[r²SCAN+rVV10//rev-vdW-DF2] reaction H2* + I* → HI* + H* on Mo/N-terminated β-Mo2N(001) (remark: not checked against measurements): reaction energy with each species adsorbed separately = 2.21 eV
[PBEsol ΔSCF on r²SCAN+rVV10 geometries] clean MgO(100) surface, Cl atom (bonded to Al) of intact adsorbed AlCl3, surface concentration Γ = 0.71 nm⁻² (remark: not checked against measurements): Cl 2p3/2 CLS vs. Al-bonded Cl in gas-phase AlCl₃ = -2.66 eV
[RPBE + transition-state theory with r²SCAN vibrations] ScSi (Cmcm), Si_Sc-V_Sc pair (remark: the same calculation in r2SCAN missed its lab check on diffusion in compounds; its lowest form is 2 × Sc vacancy plus Si interstitial; a lower path may exist): log₁₀ of the defect's own diffusivity parallel to c (cm²/s, not multiplied by defect concentration) at 300 °C = -16.5
[rev-vdW-DF2] solid Zr(C9H19O4Si2)2(OSiMe3)2 (C9H19O4Si2 has SMILES C[Si](C)(C)OC(=O)C=C([O-])O[Si](C)(C)C), molecular solid, C2/c, 2 f.u. per primitive cell (remark: the volume may be wrong, to judge by measurements): average Zr-O bond distance = 2.103 angstrom, nearest O–H distance between neighboring molecules = 2.41 angstrom, shortest intermolecular H···H distance = 2.22 angstrom, nearest C–H distance between neighboring molecules = 2.82 angstrom
[PBE0-D3(BJ) on r²SCAN+rVV10 geometries] fluorosilicate glass (SiOF) with 7% F (modelled as Si36F8O68), reaction Si-O + NH3 → Si-NH2 + H-O of one molecule with one Si-O bond, at one 1.62 Å bond picked as typical, with the attacked Si bonded to 4 O, and the leaving O to 2 Si at an angle of 142° to the bond (remark: not checked against measurements; the glass is a bond-switching model; other bonds change too): reactant complex energy with respect to the isolated molecule and the empty glass = -0.26 eV
[r²SCAN+rVV10] amorphous Si₃N₄, surface groups: 4.3 NH₂/nm² + 4.3 NH/nm², inhibitor layer of CF3COOH (bound by CF3COOH + NH2* → C2O2F3* + NH3), surface cell area 1.16 nm², 0.9 molecules nm⁻² (remark: one patch of a glass that a learned potential made; the slab has a lower form): van der Waals surface coverage = 0.18, largest pinhole diameter = 9.2 angstrom, mean vertical distance from the surface to the molecules' topmost atoms = 2.6 angstrom
[rev-vdW-DF2] an adlayer of EtCp on Co/Si-terminated CoSi(100), 1.17 nm² cell (remark: not checked against measurements): average formation energy per adsorbate with respect to CH₄ and H₂ gases, 0.9 adsorbates/nm² = 5.58 eV, average formation energy per adsorbate with respect to CH₄ and H₂ gases, 1.7 adsorbates/nm² = 5.59 eV, average formation energy per adsorbate with respect to CH₄ and H₂ gases, 2.6 adsorbates/nm² = 5.99 eV, average formation energy per adsorbate with respect to CH₄ and H₂ gases, 3.4 adsorbates/nm² = 6.17 eV, average formation energy per adsorbate with respect to CH₄ and H₂ gases, 4.3 adsorbates/nm² = 6.55 eV, average formation energy per adsorbate with respect to CH₄ and H₂ gases, 5.1 adsorbates/nm² = 6.87 eV
[hybrid DFT (HSE06)] diamond cubic Si (Fd-3m), Te on Si's site next to a vacancy of Si, charge +1, spin 1/2, about Cs symmetry, nucleus: Si with 4 Si at 2.35 to 2.36 Å, 5.9 Å from the atom with the most spin: atomic spin population (Voronoi partitioning) = 0.015 electrons, site-projected net spin of s character (PAW sphere) = 0.001 electrons, PAW-sphere p spin population of the atom = 0.005 electrons
[hybrid DFT (HSE06)] bixbyite Y₂O₃, F_O, chemical potentials referenced to the elemental phases (remark: a lower state may be missing; not checked against measurements): formation energy (EF = Eg/2) = -1.21 eV, favored charge state for the Fermi level at the gap center = 1 e, E_form at the VBM (q = +1) = -4.03 eV, E_form at the VBM (q = 0) = 1.02 eV, E_form at the VBM (q = -1) = 6.67 eV
[r²SCAN+rVV10] isolated slab with 8 metal-atom layers built from bulk P42/nmc ZrO₂ in the (112) orientation, 3 adsorbed HF per face per 37 Å² surface unit cell, indices based on a 3.6 × 3.6 × 5.2 Å unit cell (remark: not checked against measurements; it may have no barrier to the lower form; sensitive to the arrangement of H; only metastable; the k-mesh can miss a band edge): mean ionization potential (IP) of the top and bottom surfaces = 7.91 eV, depth of the conduction band minimum below the vacuum level, averaged over both faces = 3.17 eV, calculated band gap (counting any surface states) = 4.74 eV
[PBE0-D3(BJ)//ωB97X-D3(BJ)] O-loss channel forming TaO(OH)⁻ in DEA to gaseous TaO₂(OH) (remark: not checked against measurements): thermochemical threshold at 0 K = 5.42 eV
[HSE06 ΔSCF on r²SCAN+rVV10 geometries] am-Al₂O₃ with a surface OH concentration of 7.2 per nm², C atom (bonded to 3 H and C) of intact adsorbed Si(nPr)Cl3, surface concentration Γ = 0.90 nm⁻² (remark: not checked against measurements; one small patch, and a learned potential made the glass; the surface is metastable, as it has a lower form; at best metastable, as a reacted form is lower; a bond of the surface opens): core-level C 1s binding-energy shift (relative to C bonded to 3 H and C in gaseous Si(nPr)Cl3) = -1.01 eV
[a mean-field microkinetic model on rev-vdW-DF2 (worse than guessing on published processes)] AB-type thermal ALD of Mo on the Mo(321) substrate (A = Mo(N(CH₃)₂)4, B = O₂), doses: 10 Pa for 2 s then 100 Pa for 10 s, with 5 s purges (remark: this model missed its lab check; every site acts as a step edge in the model; the model has no sink for the precursor's carbon, so any that stays limits growth; saturation is unsure, as dense layers rebuild the surface; no growth of Mo, with solid MoO2 favoured; that may be false, as this functional puts deposition too far uphill): net per-cycle Mo growth at 100 °C = 0.00 atoms/nm², net per-cycle Mo growth at 200 °C = 0.00 atoms/nm², net per-cycle Mo growth at 300 °C = 0.00 atoms/nm²
[DFT (LDA)] a bilayer of α-In2Se3-type Ga2S3 (fourfold side up) on α-In2Se3-type Ga2S3 (fourfold side down) in AbBcA BaCcB stacking, sites lettered from the bottom, anions in capitals (remark: not checked against measurements): vertical distance between the nearest atomic planes of adjacent layers = 2.959 angstrom, electrostatic potential jump from the vacuum below to the vacuum above = 44.9 mV, interlayer shear mode (SM) frequency for rigid layers = 16.8 1/cm, wavenumber of the rigid-layer breathing mode = 28.3 1/cm, site-averaged interlayer electrostatic potential difference φ_upper − φ_lower = 41.6 mV
[LAK ΔSCF on r²SCAN geometries] non-crystalline InGaZnO₄, Ga atom (neighbours O at 1.86, 1.90 and 1.90 Å; H at 1.54 Å; nearest metal Ga at 3.16 Å; 1.54 Å from the defect) at an O vacancy holding one H (charge -1; as H on metal; the missing O was bonded to 1 In and 2 Ga; nearest metals Ga at 1.5 Å, Zn at 1.6 Å, Zn at 2.3 Å, Ga at 2.5 Å and Ga at 3.0 Å) (remark: not checked against measurements; a learned potential made the glass; metals trap two of the electrons, and in HSE06 such forms are almost never as stable as charge +1; without the cell's charged background, about 0.2 eV higher per unit of positive charge): Ga 2p BE shift vs. mean Ga BE of the defect-free film = 0.16 eV
[r²SCAN molecular dynamics] bare W(110) slab, one impact of a neutral 25 eV Ar atom, normally incident, aimed 1.57 Å from one top-layer W atom and 1.69 Å from another, substrate temperature 0 K, depths relative to the highest substrate atom, negative above it (remark: one trajectory, not a mean): projectile depth at 35 fs = -0.64 angstrom, projectile depth at 61.9 fs = -0.63 angstrom, projectile depth at 78.2 fs = -1.30 angstrom, projectile depth at 91.7 fs = -1.95 angstrom, projectile depth at 117.5 fs = -3.24 angstrom, projectile depth at 130.5 fs = -3.89 angstrom
[rev-vdW-DF2] amorphous SiO₂ surface model (OH coverage = 4.1 nm⁻²), band of the bend of OH bonded to Si (mixed with the motion of the slab's own bonds; the lower in wavenumber of 2 such; one mode per cell) at the reacting site before the step O-H* + O-MoCl4* → (O)2MoCl3* + HCl (earlier: MoCl5 binds at O-H and loses Cl as HCl), computational cell 1.5 nm² in area (remark: such values missed their lab check in r2SCAN+rVV10; one small patch, and a learned potential made the glass; less sure, as it couples to atoms that were held): vibrational frequency in the harmonic approximation = 800 1/cm
[LAK on r²SCAN geometries] amorphous Ga-Zn oxide (Ga:Zn = 1:1), Ga atom (neighbours O at 1.80, 1.82, 1.83 and 1.88 Å; nearest metal Ga at 2.90 Å; 2.25 Å from the defect) at interstitial H (charge +1; as a hydroxyl; nearest metals Ga at 2.2 Å, Zn at 2.4 Å, Zn at 2.5 Å, Zn at 2.6 Å and Ga at 2.7 Å) (remark: such values missed their lab check; a learned potential made the glass): ⁷¹Ga NMR quadrupolar coupling parameter C_Q = -13.0 MHz, quadrupolar asymmetry parameter ηQ = 0.52
[LAK on r²SCAN geometries] amorphous In-Ga-Zn oxide (In:Ga:Zn = 2:1:1), O atom (bonded to 2 In and 2 Zn at 1.95 to 2.11 Å), defect-free, quenched sample 1 (remark: such values missed their lab check; a learned potential made the glass): ¹⁷O quadrupolar coupling constant C_Q = 2.04 MHz
[PBE0-D3(BJ)//ωB97X-D3(BJ)] the gas-phase dissociative ionization e⁻ + SiF3(Me-amd) → SiF2(Me-amd)⁺ + F + 2 e⁻, Me-amd: N,N'-dimethylacetamidinato (remark: not checked against measurements): thermochemical threshold at 0 K = 11.55 eV
[DFT (r2SCAN)] Ir (Fm-3m), in compression along [100], other stresses relaxed (remark: past the first instability in r2SCAN): true compressive stress at 10% compression = 49.1 GPa, true compressive stress at 12% compression = 55.3 GPa, true compressive stress at 14% compression = 57.3 GPa, true compressive stress at 15% compression = 56.3 GPa, true compressive stress at 16% compression = 52.4 GPa
[LC-ωPBE-D3(BJ)/SMD//B3LYP-D4] aqueous Ge(OH)₃-F + OH⁻ reaction (Ge-F bond broken), 1 M etchant, 3 more waters treated explicitly, associative channel (remark: this method missed its lab check): ΔG‡ at 25 °C (maximum rise in G from the reactants or any prior minimum) = 26.6 kJ mol⁻¹, base-10 logarithm of the per-bond Eyring rate in s⁻¹ at 25 °C and an etchant concentration of 1 mol L⁻¹ = 8.1
[ωB97X-D3(BJ)] transition state for protolytic elimination of HF from WF₆ + HN(CH₃)₂ to form W(N(CH₃)₂)F₅ in the gas phase, singlet-state reaction: magnitude of ν_imag = 219 1/cm, q_Hirshfeld (first reactant fragment) = -0.13 e
[RPBE] adsorbed cobalt cluster of 5 atoms on clean RuO₂(110), no reaction with the surface (remark: the same calculation in r2SCAN+rVV10 missed its lab check; the slab's magnetism may be an artefact): energy of the heaped or upright form less the flat-lying form = -0.53 eV
[transition-state theory on r²SCAN+rVV10] sp²-bonded amorphous phase of BN, one H2 molecule, diffusion bottleneck of a single cell, in an B7N7 ring, centered 2 Å from the closest atom of the guest-free glass, closest contact d(H–N) = 1.93 Å (remark: not checked against measurements; the glass is a bond-switching model; for the intact gas, which may also react with the glass; uncertain by an order of magnitude or more; a real film may be far more permeable): base-10 logarithm of the gas permeability of that cell in mol/(m·s·Pa) at 25 °C in the dilute limit = -41.2, base-10 logarithm of the gas permeability of that cell in mol/(m·s·Pa) at 200 °C in the dilute limit = -31.0, base-10 logarithm of the gas permeability of that cell in mol/(m·s·Pa) at 400 °C in the dilute limit = -25.8
[DFT-PBEsol] P21/c-phase Hf₀.₅Zr₀.₅O₂ with 3.12% of cation sites Al, 3.12% of cation sites Sc and 1.56% of O sites vacant to compensate charge, stress-free, Hf₁₅Zr₁₅AlScO₆₃ SQS supercell, one configuration: orientationally averaged static dielectric constant, clamped cell = 19.6, lowest principal low-frequency permittivity at constant strain, electronic plus ionic = 16.5, intermediate principal component of the static permittivity tensor (clamped) = 20.6, largest principal static εr at constant strain = 21.8
[r²SCAN ΔSCF on r²SCAN+rVV10 geometries] clean (0001) surface of ruthenium, C atom (in C2H6ClSi; bonded to 3 H and Si) of reacted SiMe2Cl2 (split into C2H6ClSi (on Ru) and Cl (on Ru)), surface concentration Γ = 0.99 nm⁻² (remark: its lab check passed, but had no case like this; other products may be lower): C 1s BE (vs. EF, one-point calibration to experiment) = 283.77 eV
[DFT (r2SCAN)] a-InGaZnO (In:Ga:Zn = 1:1:2), In atom (with a share of the trapped electrons; neighbours O at 2.20, 2.24, 2.27 and 2.33 Å; nearest metal Zn at 2.77 Å; 1.72 Å from the defect) at an O vacancy (charge 0; the missing O was bonded to 2 In and 2 Zn; nearest metals Zn at 1.7 Å, In at 1.7 Å, In at 2.3 Å, Zn at 3.0 Å and Ga at 3.5 Å) (remark: such values missed their lab check, which had only other elements; a learned potential made the glass; the structure isn't a minimum in HSE06; the sign means little, as η is near 1): ¹¹⁵In quadrupolar coupling constant C_Q = 198 MHz, quadrupolar asymmetry parameter ηQ = 0.84
[transition-state theory on PBE0-D3(BJ) on r²SCAN+rVV10 geometries] OSG (SiCOH) with one methyl group per three Si atoms (modeled as Si₃₀C₁₀O₅₅H₃₀), one Xe atom (remark: not checked against measurements; the glass is a bond-switching model; uncertain by an order of magnitude or more; a real film may be far more permeable; in some cells the top is approximate, as no saddle converged): log10 P (P in mol m⁻¹ s⁻¹ Pa⁻¹, dilute gas, 25 °C, median of 5 cells) = -29.1, log10 P (P in mol m⁻¹ s⁻¹ Pa⁻¹, dilute gas, 200 °C, median of 5 cells) = -23.6, log10 P (P in mol m⁻¹ s⁻¹ Pa⁻¹, dilute gas, 400 °C, median of 5 cells) = -20.8
[TASK] oxygen vacancy near the a-Al₂O₃/a-InGaZnO₄ interface, site in the amorphous Al₂O₃ film, 2.0 Å off interface 1, bonds to 2 aluminum and 1 indium (remark: one site in one model; a lower structure may be missing; the same calculation in HSE06 missed its lab check): (+2/0) charge transition level above the VBM of amorphous InGaZnO₄ = 2.13 eV
[HSE06 (partly with r²SCAN force constants) + T-matrix and Boltzmann transport] β-Ga₂O₃, Fe_Ga, Ga(oct) site, charge state 0, spin S = 5/2, [defect] = 1 × 10²⁰ cm⁻³, directional average (remark: the same calculation in r2SCAN missed its lab check; leaves out scattering by the defect's spin or reorientation; the change in the bonds probably reaches beyond the atoms calculated): lattice thermal conductivity at 300 K with defect scattering from the mass difference only = 16.2 W/(m·K), κ_lat at 300 K with the defect modeled as a pure force-constant perturbation = 16.2 W/(m·K)
[r²SCAN+rVV10] antipolar orthorhombic (Pbca) Hf₀.₅Zr₀.₅O₂ doped with 18.8 cat.% Ce, stress-free, Hf₁₃Zr₁₃Ce₆O₆₄ SQS supercell, one configuration (remark: not checked against measurements): total energy difference with respect to the polar Pca2_1 polymorph = -4.2 meV per formula unit